First-principles data

O vacancy with added H near the amorphous SiO2/amorphous InGaZnO4 interface (model 2) (5.7 Å into the amorphous SiO2 from interface 2) was studied in r2SCAN (remark: one site in one model; a lower state of another sort isn't counted; not checked against measurements), where its binding energy of H relative to a free H atom (positive if bound), Fermi level at the CBM of amorphous InGaZnO4 equals 3.90 eV.

Within HISS, a Si vacancy with added H near the interface of nitrided SiO2 on 4H-SiC(11-20) (2.2 Å into the 4H-SiC from interface 1) (remark: one site in one model; the defect moves or rebonds away from this site; the passivant doesn't stay bonded at the defect; its rebonding leaves an atom further out short of a bond; its depth differs with its charge; not checked against measurements) is found to have a binding energy of H relative to the gas-phase atom (Fermi energy at the valence-band maximum of 4H-SiC, positive if favourable) of 3.42 eV.